First-principles data

DFT (r2SCAN) run on L12 PtFe3 (space group Pm-3m, no. 221), substitutional cobalt impurity at the platinum site (CoPt), 1 in every 8 substituted finished: cell length a = 3.729 Å, ⟨d⟩ from the doped site to its 12 NNs = 2.591 Å, change in cell volume per atom = -1.121 %
DFT (r2SCAN) run on tetragonal TaYGe (space group P4/nmm, no. 129) finished: cell length a = 4.028 Å, cell length c = 7.793 Å
DFT (r2SCAN) run on orthorhombic Zn3Sr4Ge (space group Pmm2, no. 25) finished: cell length a = 4.479 Å, b lattice parameter = 4.662 Å, cell length c = 11.81 Å
DFT (r2SCAN) run on tetragonal AlIn4As5 (space group I-4, no. 82) finished: cell length a = 9.509 Å, cell length c = 6.019 Å, density ρ = 5.253 g/cm^3, average nearest-neighbor distance ⟨dNN⟩ = 2.550 Å, min. internuclear distance = 2.468 Å
DFT (r2SCAN) run on In3SeF7, substitutional chlorine impurity at the fluorine site (ClF) (site 1 of 3) in a sheet, 1 in every 21 substituted finished: cell length a = 6.890 Å, thickness between the outermost atoms = 3.559 Å, ⟨d⟩ from the doped site to its 3 NNs = 2.689 Å, relative variation of the area per atom = 1.206 %
DFT-PBEsol run on beta-GaCo, substitutional zirconium impurity at the cobalt site (ZrCo), 1 in every 16 substituted finished: cell length a = 2.881 Å, ⟨d⟩ from the doped site to its 8 NNs = 2.663 Å, change in cell volume per atom = 4.401 %
hybrid DFT (HSE06) run on trigonal TiCsO6I (space group P312, no. 149) finished: cell length a = 5.174 Å, cell length c = 6.799 Å
r²SCAN+rVV10 run on monoclinic Ge4SSe3 (space group P21, no. 4), substitutional iodine impurity at the selenium site (ISe) (site 1 of 3), 1 in every 12 substituted finished: cell length a = 7.483 Å, b lattice parameter = 4.555 Å, cell length c = 11.54 Å, ⟨d⟩ from the doped site to its 3 NNs = 2.977 Å, change in cell volume per atom = 0.881 %
DFT (r2SCAN) run on hexagonal K4Na2AsBi (space group P-6m2, no. 187), substitutional tin impurity at the bismuth site (SnBi), 1 in every 4 substituted finished: cell length a = 5.519 Å, cell length c = 10.94 Å, ⟨d⟩ from the doped site to its 3 NNs = 3.205 Å, change in cell volume per atom = 0.624 %
DFT (r2SCAN) run on orthorhombic CuSr (space group Pnma, no. 62), substitutional lanthanum impurity at the strontium site (LaSr) (7-fold site), 1 in every 16 substituted finished: cell length a = 16.43 Å, b lattice parameter = 4.397 Å, cell length c = 6.202 Å, ⟨d⟩ from the doped site to its 7 NNs = 3.187 Å, change in cell volume per atom = -0.939 %
DFT (r2SCAN) run on orthorhombic Co6Fe5Ge (space group Immm, no. 71) finished: cell length a = 4.028 Å, b lattice parameter = 5.675 Å, cell length c = 12.10 Å
hybrid DFT (HSE06) run on Rb2K2BeAs2 (space group R-3m) finished: cell length a = 5.771 Å, cell length c = 26.88 Å, density ρ = 2.622 g/cm^3, average nearest-neighbor distance ⟨dNN⟩ = 2.890 Å, min. internuclear distance = 2.073 Å
DFT (r2SCAN) run on hexagonal Ir6CrTi (space group P-6m2, no. 187), substitutional iron impurity at the iridium site (FeIr) (site 2 of 2), 1 in every 18 substituted finished: cell length a = 5.425 Å, cell length c = 4.353 Å, ⟨d⟩ from the doped site to its 12 NNs = 2.704 Å, change in cell volume per atom = 0.279 %
DFT (r2SCAN) run on NbCu2 (space group P63/mmc) finished: cell length a = 4.857 Å, cell length c = 7.958 Å
r²SCAN+rVV10 run on romarchite (SnO), substitutional thallium impurity at the tin site (TlSn), 25% Tl substitution finished: cell length a = 3.799 Å, cell length c = 4.780 Å, ⟨d⟩ from the doped site to its 4 NNs = 2.504 Å, change in cell volume per atom = 0.690 %
rVV10 run on monoclinic SnGeO3 (space group P21/c, no. 14), substitutional silicon impurity at the germanium site (SiGe), 1 in every 8 substituted finished: cell length a = 6.715 Å, b lattice parameter = 9.031 Å, cell length c = 5.882 Å, ⟨d⟩ from the doped site to its 4 NNs = 1.659 Å, change in cell volume per atom = -0.791 %